Computed values

Ru₂B₃(10-10) on top of Sb(0001) by r2SCAN+rVV10 -> work of separation (WoS) 1.49 J/m2, shortest nearest-neighbor distance across the interface 2.25 Å, contact potential difference V_CPD 0.842 eV
ScSi(010) on top of Cr₂O₃(10-11) by r2SCAN+rVV10 (remark: this method failed a lab check: work of separation) -> work of separation (WoS) 2.24 J/m2
Cmmm Nb5B6(010) on Pnma NiSi(011) by r2SCAN+rVV10 -> work of separation (WoS) 4.25 J/m2, shortest nearest-neighbor distance across the interface 2.14 Å, contact potential difference V_CPD -1.04 eV
P-4m2 CdZnTe2(100) [zincblende (110)] on P-43m Cu3VSe4(110) by r2SCAN+rVV10 -> work of separation (WoS) 0.506 J/m2, shortest nearest-neighbor distance across the interface 2.47 Å, interface dipole barrier -0.586 eV
Mn₂Au(001) on top of Pd(111), coincidence cell 2 by r2SCAN+rVV10 -> work of separation (WoS) 4.10 J/m2, shortest nearest-neighbor distance across the interface 2.35 Å, contact potential difference V_CPD -1.38 eV
R-3c GaF3(10-14) on F-43m GaAs(110) by r2SCAN+rVV10 -> work of separation (WoS) 0.772 J/m2, shortest nearest-neighbor distance across the interface 2.00 Å, interface dipole barrier 2.11 eV
CoAsS(010) on top of AlP(100) by r2SCAN+rVV10 -> work of separation (WoS) 1.39 J/m2, shortest nearest-neighbor distance across the interface 2.32 Å, interface dipole barrier 0.208 eV
NbIr(101) on top of Bi₂O₂Te(112) by r2SCAN+rVV10 (remark: this method failed a lab check: work of separation) -> work of separation (WoS) 2.14 J/m2